DFT results

compound	space group	case	observed	functional	result
Hf3CS3	#11	-	-	r2SCAN+rVV10	density 8.76 g/cm^3; ΔE vs. competing phases 9 meV/atom; E_coh 6.93 eV atom⁻¹; Fermi-level density of states 0.19 per eV per atom
InAl2N3	Cmc21	-	-	r2SCAN	highest directional κ_L at 300 K (r2SCAN) 65.37 W/(m·K)
La2GeSi2	#63	-	-	r2SCAN	density 5.65 g/cm^3; ΔE vs. competing phases 16 meV/atom; E_coh 5.01 eV atom⁻¹; Fermi-level density of states 0.49 per eV per atom
orthorhombic MgSiN2	Pna21	temperature: 300	thermal conductivity = 23 W/(m K) (ceramic, 300 K)	HSE06	κ_ph at 300 K along the most thermally conductive direction, from the BTE at the HSE06 level 61.08 W/(m·K); directionally averaged lattice thermal conductivity κ_L of the isotopically pure crystal at 300 K from the HSE06 phonon BTE 61.22 W/(m·K); four-phonon scattering fraction for heat-carrying phonons at 300 K (BTE, HSE06) 2.1 %; Λ_50 at 300 K (phonon BTE, HSE06) 215.5 nm; aa component of the lattice thermal conductivity tensor at 300 K (phonon Boltzmann equation, DFT-HSE06) 53.64 W/(m·K); BTE-calculated LTC along the b axis at 300 K using HSE06 61.08 W/(m·K)